Computed values

Crystal  Space group  Functional  Remark  E_form [eV/atom]
orthorhombic ErTiC4  Pmmm, no. 47  GGA-PBEsol  -  -0.01
monoclinic Pt2Ni2GeSi3  Pm, no. 6  LAK  doubtful: it includes the strain energy of another functional's geometry  -0.39
tetragonal Mo6PtAl  P-4m2, no. 115  SevenNet-0 (machine-learned potential)  -  -0.26
tetragonal CdHgSe2  P-4m2, no. 115  MS2  -  -0.37
tetragonal CoNi2Cu2  I4/mmm, no. 139  GGA-PBE  doubtful: it includes the strain energy of another functional's geometry  0.11
trigonal RuWCN  P3m1, no. 156  PBE+SOC  doubtful: it includes the strain energy of another functional's geometry  0.14
orthorhombic HfZr2SiO8  C222, no. 21  MACE-MPA-0+D3(BJ) (machine-learned potential)  -  -3.32
hexagonal Sm3CoAlS7  P6_3, no. 173  GGA-PBE  -  -1.85